Simulation summary

compound & space group & system & method & remark & result \\
\hline
Ru substituting for one Ta atom at a depth of 0.8 Å in Si-terminated TaSi2(10-12) & - & - & rev-vdW-DF2 & - & vertical position of Ru above the clean surface's outermost atoms -1.03 Å; off-centre displacement of the ruthenium atom 0.26 Å; shortest d(Ru–Si) 2.40 Å; Bader effective charge of Ru -0.74 e; maximum host-atom displacement Δr_max 0.26 Å \\
SrPb & Cmcm & crystal structure from r2SCAN, cell edges c, a, b in order of increasing length & HSE06 + Boltzmann transport with a constant mean free path & the same calculation in r2SCAN missed its lab check; a component's sign depends on the scattering that is assumed; so anisotropic that a polycrystal's value can lie far from the mean & ordinary Hall effect (OHE) coefficient in a weak a-axis magnetic field at 295 K (negative for electrons) -23.2 ×10⁻¹⁰ m³/C; ordinary low-field Hall coefficient RH for B ∥ b at 295 K (negative for electrons) 1.43 ×10⁻¹⁰ m³/C; ordinary Hall coefficient R0 in the low-field limit (T = 295 K, H ∥ c, negative for electrons) -9.32 ×10⁻¹⁰ m³/C; orientationally averaged weak-field ordinary Hall coefficient at 295 K -10.4 ×10⁻¹⁰ m³/C \\
AlCl3 adsorbed on α-cristobalite SiO2(101) with 2.4 OSiMe3 and 2.4 OH per nm² & - & coverage 0.61 per nm², intact & r2SCAN+rVV10 & not checked against measurements; distant slab atoms move, so it may depend on the cell's size; one of several forms of this termination; counts from the monomer, though the vapour can be largely dimers & adsorption energy (negative if bound) -1.59 eV \\
electron-attachment-induced dissociation of gaseous ClF into Cl⁻ and a neutral fluorine atom & - & - & r2SCAN-D4//ωB97X-D3(BJ) & not checked against measurements & thermodynamic threshold energy at 0 K -0.98 eV \\
monoclinic HfO2 & P21/c & C on O's site next to N on O's site, charge 0, spin 1/2, on the O site with 4 Hf at a mean 2.20 Å and the O site with 3 Hf at a mean 2.08 Å, about C1 symmetry, nucleus: N with 1 C at 1.46 Å and 4 Hf at 2.09 to 2.55 Å, part of the defect, 1.46 Å from the atom with the most spin & PBEsol on HSE06 geometries & this charge is never the stable one & ¹⁴N isotropic hyperfine coupling constant 0.98 MHz; ¹⁴N anisotropic hyperfine constant b (A∥ = a + 2b) 7.56 MHz; ¹⁴N NQCC 2.39 MHz; Voronoi spin population of the atom 0.162 electrons \\
gas-phase dissociative electron attachment e⁻ + InH2Et → InHEt + H⁻ & - & - & r2SCAN-D4//ωB97X-D3(BJ) & not checked against measurements & thermodynamic threshold energy at 0 K 2.20 eV \\
HF2⁻-mediated Si–N bond scission in the SiCN model cluster Si(NH2)3-N(CH3)SiH3 in water & - & 3 additional explicit H₂O, etchant at 1 mol L⁻¹, associative reaction path & LC-ωPBE-D3(BJ)/SMD//B3LYP-D4 & this method missed its lab check; the change with temperature is unreliable; probably overstates the barrier, as another protonated group would leave first; ωB97M-V's Si-N barriers are far below those from measured etch rates & log₁₀(k_TST/s⁻¹) per bond (80 °C, [etchant] = 1 M) 4.0 \\
AlCl3 adsorbed on bare Cu(110) & - & coverage 0.93 per nm², intact & r2SCAN+rVV10 & this method missed its lab check; counts from the monomer, though the vapour can be largely dimers & adsorption energy (negative if bound) -2.53 eV \\
3C-SiC & F-43m & Cr_C, charge state +1, 3 unpaired electrons, off-site Cr resembling a vacancy-interstitial pair, free-carrier scattering neglected, defect concentration 1 × 10²⁰ cm⁻³, 300 K, RTA & r2SCAN + T-matrix and Boltzmann transport & this method missed its lab check on dopants that give free carriers; the defect's scattering is probably a little low; leaves out scattering by the defect's spin or reorientation; may not be converged in the phonon mesh & phonon frequency at 50% cumulative lattice thermal conductivity 1.9 THz; phonon mean free path at 50% cumulative thermal conductivity 4200 nm \\
solid Ni(tmeda)(C8H4F3O2S)2 (C8H4F3O2S has SMILES O=C(C=C([O-])C(F)(F)F)c1cccs1) & - & molecular solid crystallizing in P21/c, primitive cell containing 4 formula units & rev-vdW-DF2 & - & mean bond length ⟨d(Ni–O)⟩ 2.024 Å; mean bond length ⟨d(Ni–N)⟩ 2.160 Å; minimum intermolecular F–H distance 2.35 Å; minimum intermolecular C–H distance 2.75 Å; minimum intermolecular F–C distance 3.01 Å \\
diamond cubic Si & Fd-3m & V_Si–Li_i complex, spin magnetic moments of 3 and 2 μB in charge states 0 and -1, respectively & r²SCAN & the spin is unsure; from an extrapolated curve; such barriers missed their lab check, and real ones can be far lower & classical e⁻ capture barrier (CCD curve crossing, q_initial = 0) 0.41 eV; classical hole trapping barrier from configuration-coordinate potential energy curves, defect charge -1 before capture 0.30 eV \\
the reaction Mo(N(CH3)2)2* → Mo(CH3NCH2)(N(CH3)2)* + H* on Mo(111) & - & - & optB88-vdW//rev-vdW-DF2 & this method puts whole depositions too far uphill & surface reaction energy ΔE, each adsorbate in its own cell -0.06 eV \\
process e⁻ + ZrO(OH) → ZrO + OH⁻ (dissociative attachment, gas phase) & - & - & B2GP-PLYP-D3(BJ)//ωB97X-D3(BJ) & not checked against measurements; a ground state's spin is unsure & thermodynamic threshold energy at 0 K 3.43 eV \\
gas-phase dissociative ionization e⁻ + GaH3(SMe2) → GaH3 + Me2S⁺ + 2 e⁻ & - & - & B2GP-PLYP-D3(BJ)//ωB97X-D3(BJ) & not checked against measurements & thermodynamic threshold energy at 0 K 9.29 eV \\
Ni(acac)2 adsorbed on Al/Ni-terminated NiAl(110) precovered with 12.2 Al per nm² & - & 1.64 nm² cell, acac: acetylacetonate & r2SCAN+rVV10//rev-vdW-DF2 & the same calculation in rev-vdW-DF2 missed its lab check on clean surfaces; an adsorbed state may be short-lived; it binds differently on the clean surface & shift in adsorption energy vs. the clean surface (positive if weaker) -1.20 eV \\
a free-standing (-111) film of 5 cation layers cut from monoclinic (P21/c) Hf0.5Zr0.5O2 & - & Hf and Zr in alternate planes, with 4 × (O replaced by 2 F) on each face per 44 Å² cell & r2SCAN+rVV10 & not checked against measurements & cation Bader charge averaged over cation layer 1 (layer 1 at the face with the higher vacuum level) 2.74 e; cation Bader charge averaged over cation layer 2 (layer 1 at the face with the higher vacuum level) 2.67 e; cation Bader charge averaged over cation layer 3 (layer 1 at the face with the higher vacuum level) 2.67 e; cation Bader charge averaged over cation layer 4 (layer 1 at the face with the higher vacuum level) 2.67 e; cation Bader charge averaged over cation layer 5 (layer 1 at the face with the higher vacuum level) 2.74 e \\
gaseous Fe(OH) & - & name: hydroxoiron & B2GP-PLYP-D3(BJ)//ωB97X-D3(BJ) & not checked against measurements; a ground state's spin is unsure & first vertical ionization energy 7.70 eV; AIE 7.60 eV; electron affinity at the fixed neutral geometry 1.01 eV; adiabatic electron affinity 1.09 eV \\
bare W(110) surface & - & tetrakis(dimethylamido)hafnium adsorbed on a full inhibitor layer of butylamine (bound by BuNH2 → C4H10N* + ½ H2; 6.1 per nm²), less one molecule per cell,, A = 1.48 nm², P = 10 Pa & transition-state theory on optB88-vdW//r2SCAN+rVV10 & not checked against measurements; with estimated vibrations & log10 of the equilibrium fractional coverage by the intact molecule at 250 °C, ignoring reactions -8.1 \\
structurally rearranged model of a-Si3N4 with F and NH species & - & recoil ejection of NH from the surface, individual trajectory after a 8.585 eV surface-normal kick toward the vacuum on NH as a whole, linked to the slab by 2 N–Si bonds, its N located 0.68 Å below the uppermost atom, 1.16 nm² cell at 0 K & r2SCAN molecular dynamics & a learned potential made the glass & normal kinetic energy of NH at 5.41 fs 5.90 eV; normal kinetic energy of NH at 12.38 fs 2.56 eV; normal kinetic energy of NH at 25.77 fs 0.62 eV; normal kinetic energy of NH at 45.09 fs 0.33 eV; normal kinetic energy of NH at 74.13 fs 0.17 eV; normal kinetic energy of NH at 109.61 fs 0.15 eV \\
neodymium-doped zinc blende GaN, 16.7 at.% on the cation sublattice & - & fully relaxed, single Ga40Nd8N48 SQS & r2SCAN+rVV10 & - & mean qB(Ga) 1.62 e; mean qB(Nd) 1.86 e; mean qB(N) -1.66 e \\
CHCHCCH(ads) → CHCHCC(ads) + H(ads) on the Ru(10-15) surface & - & - & harmonic transition-state theory on optB88-vdW//rev-vdW-DF2 & the same calculation in rev-vdW-DF2 missed its lab check on barriers & log₁₀ of the forward rate constant kf (s⁻¹) at 200 °C 8.5; log₁₀ of the forward rate constant kf (s⁻¹) at 300 °C 9.4; log₁₀ of the forward rate constant kf (s⁻¹) at 400 °C 10.0; log10 of the reverse reaction rate per site in s⁻¹ at unit coverages and 300 °C 6.1 \\
single Pt atom on suspended single-layer 1T-PtSe2 with one V_Se in the top face & - & relaxed adsorption geometry, approach from above, periodic sheet of 47 atoms & HSE06+rVV10 on r2SCAN+rVV10 geometries & - & E_HOMO vs. vacuum level on the side with the atom -6.12 eV; bottom empty electronic level, measured from the vacuum level on the side where the atom sits -4.12 eV \\
2H-WS2 & P63/mmc & interstitial H, 2H polytype, at the measured lattice, charge 0, Cs symmetry, local vibrational mode: the 2nd highest of 4, a bend or wag of H across its bond to S & r²SCAN & - & fraction of the mode's kinetic energy localized on the defect's H atom 0.95; fractional contribution to the kinetic energy of the mode from one sulfur atom located 1.43 Å from the defect hydrogen 0.04; angle between the c axis and the displacement of the defect H atom 43 deg \\
the gas-phase dissociative ionization e⁻ + AlCl2(NHMe) → AlCl(NHMe) + Cl⁺ + 2 e⁻ & - & - & B2GP-PLYP-D3(BJ)//ωB97X-D3(BJ) & not checked against measurements & thermodynamic threshold energy at 0 K 17.92 eV \\